Calculated properties

The Au_Pd defect in Zn2PdMg5 (Fmmm) (1 in 8) was studied in DFT (r2SCAN), where its density of states within about 0.4 eV of the Fermi energy equals 0.300 states/eV per atom.
The neutral V_Ru defect (next to 6 Sn and 3 U) in SnRuU (P31m) (27-atom cell, from the pure elements) was studied in PET-OMat-S (machine-learned potential), where its E_form equals 0.95 eV.
Within DFT (PBEsol), the Cu_Al defect (next to 8 Al and 4 Mn) in Al8Mn5 (R3m) (1 in 16) (remark: doubtful) is found to have a density of states within about 0.4 eV of the Fermi energy of 0.675 states/eV per atom, a spin polarisation in the vicinity of the Fermi level of -15.81 %, a net spin magnetization integrated over the cell of 4.112 μ_B and a highest spin magnetic moment among all atomic sites of 1.273 μ_B.
The neutral Ti_Zr defect in Ni4TiZr2Sb4 (I-42m) (33-atom cell, from the pure elements) was studied in DFT (r2SCAN), where its E_form equals 0.40 eV.